Calculated properties

Formula & Space group & Case & Theory & Remark & Result \\
\hline
gas-phase reaction InMe2(O2CH) → InMe2 + O2CH & - & - & r2SCAN-D4//PBE0-D3(BJ) & not checked against measurements & bond dissociation enthalpy at 298 K 414.1 kJ/mol \\
amorphous Al2O3 with 7.2 OH per nm² & - & C6H6 adsorbed, 1.11 nm² cell & transition-state theory on ωB97M-V//r2SCAN+rVV10 & not checked against measurements; includes a surface proton's move; one patch of a glass that a learned potential made; the slab has a lower form & Arrhenius activation energy of molecular desorption (250 °C) 0.60 eV; log10 of the rate constant of molecular desorption in s⁻¹ (150 °C) 8.0; log10 of the rate constant of molecular desorption in s⁻¹ (250 °C) 9.4; log10 of the rate constant of molecular desorption in s⁻¹ (350 °C) 10.3; log10 of the rate constant of molecular desorption in s⁻¹ (450 °C) 10.9 \\
substitutional lanthanum at the Hf site in the 180° polarization domain wall lying on (010) in Pca2_1 Hf0.5Zr0.5O2 & - & wall: locally Pbca with tetragonal pattern reversed and polar layers in register, cation order: alternating planes along c, charge: -1, defect position: (0, 0, 0) in nonpolar parent cell, wall area per defect: 53 Å² & r2SCAN on r2SCAN+rVV10 geometries & not checked against measurements; uncorrected for its images' field, which can attract the wall & binding energy to the wall (positive if they attract) 0.080 eV; size of its energy difference between the two domains 0.000 eV \\
an isolated pair of neutral Al and V atoms & - & lowest electronic state found, positive if the V end is positive & scalar-relativistic r2SCAN & - & dipole moment (1 Å apart) 2.55 D; dipole moment (1.1 Å apart) 2.55 D; dipole moment (1.2 Å apart) 2.81 D; dipole moment (1.3 Å apart) 3.59 D; dipole moment (1.4 Å apart) 3.75 D; dipole moment (1.5 Å apart) 3.55 D \\
single Re atom on freestanding 1H-TaS2 monolayer with an S divacancy formed by removing the top and bottom S atoms of one column & - & in its adsorbed configuration & rev-vdW-DF2 & the same calculation in r2SCAN+rVV10 missed its lab check & distance from the sheet's mid-plane 1.30 Å \\
Pt adatom on a free-standing 1H-MoS2 monolayer with a single top-side S vacancy, biaxially stretched by 2% & - & at the saddle point for penetration through the sheet & r2SCAN+rVV10 & - & height above the sheet's mid-plane -1.03 Å; Bader charge of Pt -0.27 e; Hirshfeld moment of Pt 0.04 μB; net spin moment 0 μB; shortest Pt-S distance 2.25 Å; shortest Pt-Mo distance 2.40 Å \\
alpha-GeTe & R3m & interstitial As & r2SCAN+rVV10 & the spin is unsure; a lower state may be missing & unpaired electrons (charge +1) 0.0; unpaired electrons (charge 0) 1; unpaired electrons (charge -1) 0.0; local moment on the As atom (charge 0, in its PAW sphere) 0.06 μB \\
gas-phase reaction Mo(thd)3 + H2 → MoH(thd)2 + Hthd & - & thd: 2,2,6,6-tetramethyl-3,5-heptanedionato & PBE0-D3(BJ) & not checked against measurements; the saddle lies below the separated products; oxidative addition wasn't searched & activation enthalpy at 298 K (one step, from separated reactants) 125.6 kJ/mol; activation entropy at 298 K and 1 bar (one step, from separated reactants) -113 J/(mol K) \\
a regular O atom near the interface of amorphous HfO2 on amorphous In2O3 & - & 1.6 Å into the amorphous In2O3 from interface 2, total charge +1, reaction: O-H → H on another O, sought towards the channel's middle & r2SCAN + harmonic transition-state theory & one path at one site in one model; only H's modes are counted; no tunnelling; not checked against measurements & kinetic isotope effect on the reverse rate, hydrogen over deuterium (at 125 °C) 3.4; kinetic isotope effect on the reverse rate, hydrogen over deuterium (at 400 °C) 2.3 \\
ordered Hf0.5Zr0.5O2 & Pc, monoclinic & defect pair of a carbon atom occupying an oxygen lattice site and a carbon atom occupying an oxygen lattice site, polar orthorhombic phase, Hf and Zr in alternate (001) planes, charge -2, at a 4-fold site of O and a 3-fold site of O, C1 symmetry & r2SCAN & - & bond length C-C (at the defect) 1.512 Å; net spin moment 0 μB \\
surface reaction SiH2F* → SiHF* + H* on the Si-terminated IrSi(011) surface (axes b < a < c) & - & - & optB88-vdW//rev-vdW-DF2 & the same calculation in rev-vdW-DF2 missed its lab check; no saddle, as the path falls straight to the products & energy of the proposed path's top above the adsorbed reactant 0.31 eV \\
splitting of the Ge–H bond in GeH(GeH3)2–H (a cluster mimicking Ge) on reaction with HF under aqueous conditions & - & no further explicit waters, etchant at 1 mol/L, direct path with no adduct & ωB97M-V/C-PCM//B3LYP-D4 & this method missed its lab check & Gibbs energy of the reactant complex relative to the separated reactants (25 °C) 30.6 kJ/mol; Gibbs energy of the transition state relative to the separated reactants (Ge-F forms, Ge-H breaks and H transfer, 25 °C) 183.3 kJ/mol; Gibbs energy of the product complex relative to the separated reactants (25 °C) -10.7 kJ/mol \\
clean Mo(110) surface & - & TaCl5 adsorbed on a full inhibitor layer of (dimethylamino)trimethylsilane (bound by SiMe3(NMe2) → SiC5H14N* + ½ H2; 2.0 per nm²), 1.54 nm² surface unit cell & transition-state theory on optB88-vdW//r2SCAN+rVV10 & not checked against measurements; with estimated vibrations & Arrhenius activation energy of molecular desorption (400 °C) 0.86 eV; log10 of the rate constant of molecular desorption in s⁻¹ (250 °C) 9.3; log10 of the rate constant of molecular desorption in s⁻¹ (400 °C) 11.2; log10 of the rate constant of molecular desorption in s⁻¹ (550 °C) 12.4 \\
a-In–Ga–Zn–O with cation ratio In:Ga:Zn = 2:1:1 & - & O atom (bonded to 3 In; 3.53 Å from the defect) at an O vacancy holding two H (charge 0; as two H on metals; the missing O was bonded to 3 In and 1 Zn; nearest metals In at 2.0 Å, In at 2.2 Å, In at 2.3 Å, Zn at 3.1 Å and Ga at 3.6 Å) & LAK on r2SCAN geometries & such values missed their lab check; a learned potential made the glass & quadrupole coupling C_Q of ¹⁷O 2.96 MHz \\
a-GaZnO (Ga:Zn = 1:2) & - & O atom (bonded to 4 Zn; 3.13 Å from the defect) at an O vacancy holding one H (charge +1; as H on metal; the missing O was bonded to 2 Ga and 1 Zn; nearest metals Ga at 1.8 Å, Zn at 1.9 Å, Zn at 2.5 Å, Ga at 3.2 Å and Zn at 3.6 Å) & r2SCAN & such values missed their lab check; a learned potential made the glass; includes a lasting rearrangement of the glass & quadrupole coupling C_Q of ¹⁷O 4.09 MHz; field-gradient asymmetry η 0.68 \\
C dangling bond (backed by three Si, a C adatom over a second-layer C) near the interface of SiO2 on the polar faces of 4H-SiC (model 2) & - & 0.4 Å from interface 1 on the amorphous SiO2 side, Si-face (0001) 4H-SiC/SiO2 interface & HSE06 & one site in one model; one charge is only metastable; this method missed its lab check & transition level above valence band of 4H-SiC (0/-1) 3.37 eV; transition level below conduction band of 4H-SiC (0/-1) -0.24 eV; transition level above valence band of amorphous SiO2 (0/-1) 5.63 eV; transition level below conduction band of amorphous SiO2 (0/-1) 1.84 eV \\
individual Ir adatom on a one-atom-thick Rh overlayer lattice-matched to its Ir(111) substrate & - & - & PBEsol & not checked against measurements; the added element's arrangement is assumed & hopping diffusion barrier in the easiest direction 0.252 eV \\
perovskite SrTiO3 supercell of 8 formula units with 1 Ti replaced by Zn and 1 O removed & - & lowest-energy configuration found, zero stress, space group P1 & r2SCAN+rVV10 & not checked against measurements; its symmetry isn't settled & largest displacement of O from its ideal site 0.24 Å \\
gas-phase reaction SiCl3(Me-amd) → SiCl2(Me-amd) + Cl & - & Me-amd: N,N'-dimethylacetamidinato & CCSD(T)//PBE0-D3(BJ) & - & bond dissociation enthalpy at 298 K 448.0 kJ/mol \\
zinc-blende InP & - & hydrogen in an interstitial position, charge state +1 & HSE06 & rough, as an atom is too loosely held to be harmonic & stretching force constant between H and P (the nearest P) 19.3 eV/Å²; stretching force constant between H and In (the nearest In) 0.6 eV/Å²; stretching force constant between H and In (the 2nd to 4th nearest In) 0.0 eV/Å² \\
TaNI4* → TaNI3* + I* on the N-terminated ε-TaN(10-11) surface & - & - & RPBE//rev-vdW-DF2 & - & activation barrier from the adsorbed reactant 0.00 eV \\
gaseous PH2I⁺ & - & doublet, cation of: iodophosphine & ωB97X-D3(BJ) & - & zero-point energy 0.483 eV \\
monoclinic (P21/c) Hf0.5Zr0.5O2 with Sc on 6.25% of the cation sites and F on 3.12% of the anion sites & - & stress-free, one quasi-random Hf15Zr15Sc2O62F2 cell & HSE06 & - & mean static permittivity (at fixed strain) 17.7; lowest principal static permittivity (at fixed strain) 15.1; middle principal static permittivity (at fixed strain) 18.4; highest principal static permittivity (at fixed strain) 19.6 \\
V_O near the a-SiO2/a-InGaZnO4 interface & - & interface 1, depth 4.2 Å into a-InGaZnO4, CN(Ga) = 1, CN(In) = 2, Fermi energy at the a-InGaZnO4 VBM, molecular O2 as reference & HISS & one site in one model; a nearby site is lower; a lower state of another sort isn't counted; a lower structure may be missing; not checked against measurements & formation energy (charge +2) -2.50 eV \\
clean W(110) surface & - & Ru atom (in C8H8O2Ru; bonded to 6 C, and to 2 W of the surface) of reacted tricarbonyl(1,3-cyclohexadiene)ruthenium (split into C8H8O2Ru (on W) and CO (on W)), areal coverage of 0.88 per square nanometer & r2SCAN ΔSCF on r2SCAN+rVV10 geometries & its lab check passed, but had no case like this; its calibration, in a metal, may not carry over; other products may be lower; less sure for a transition metal in a compound & core-level Ru 3d5/2 binding energy (from the Fermi level, calibrated to one measured line) 280.13 eV \\
gas-phase dissociative ionization e⁻ + TeCl(OiPr) → TeCl⁺ + OiPr + 2 e⁻ & - & - & B2GP-PLYP-D3(BJ)//ωB97X-D3(BJ) & not checked against measurements & thermochemical threshold energy at 0 K 11.17 eV \\
aqueous-phase attack of the HF2⁻ ion that cleaves the Si–N bond of Si(NHSiH3)2(OH)-NHSiH3 (a cluster representing silicon nitride) & - & associative pathway, 3 additional explicit waters, etchant concentration 1 mol/L & DLPNO-CCSD(T)/CBS//B3LYP-D4 plus ωB97M-V/SMD solvation & this method missed its lab check; the change with temperature is unreliable; ωB97M-V's Si-N barriers are far below those from measured etch rates & log10 of the Eyring rate per bond in s⁻¹ (80 °C, 1 mol/L of etchant) 2.2 \\
isolated neutral Na–Bi atom pair & - & lowest state found, repulsive part of V(R), classical collision of moving Na with stationary Bi, lab-frame projectile energy & scalar-relativistic r2SCAN & not checked against measurements & nuclear stopping cross section (at 111 eV) 79.4 eV Å²; nuclear stopping cross section (at 333 eV) 145 eV Å²; nuclear stopping cross section (at 1110 eV) 245 eV Å²; nuclear stopping cross section (at 3330 eV) 364 eV Å² \\
one arsenic atom incorporated in gamma-phase TiAl at the aluminum lattice site 5.5 Å below the (110) surface terminated by aluminum & - & indexed on the four-atom unit cell & BEEF-vdW on rescaled rev-vdW-DF2 geometries & the same calculation in rev-vdW-DF2 missed its lab check on pure metals & substitution energy (As taken from gaseous AsH3 minus 3/2 H2, Al returned to solid Al) -0.85 eV \\
the reaction cyclo[CH(SiH3)CHCHCHCH]* → (Cp)* + SiH3* on Si-terminated Mo3Si(110) & - & - & rev-vdW-DF2 & not checked against measurements & reaction energy (each species adsorbed separately) 0.03 eV \\
free-standing (001) slab of polar orthorhombic (Pca21) HfO2 with 8 cation layers & - & P along [001], double-sided H2O adsorption (2 per face) with 1 H⁺ removed at P+ and re-adsorbed at P−, all per 26 Å² cell & HSE06 on r2SCAN+rVV10 geometries & not checked against measurements; sensitive to the arrangement of H; the k-mesh can miss a band edge & ionisation energy (polarization's positive face) 6.78 eV; ionisation energy (polarization's negative face) 5.69 eV; electron affinity (polarization's positive face) 1.76 eV; electron affinity (polarization's negative face) 0.67 eV; computed band gap (counting any surface states) 5.0 eV \\
gas-phase dissociative electron attachment e⁻ + GeMe(NH2) → GeMe⁻ + NH2 & - & - & CCSD(T)//ωB97X-D3(BJ) & not checked against measurements & thermochemical threshold energy at 0 K 2.97 eV \\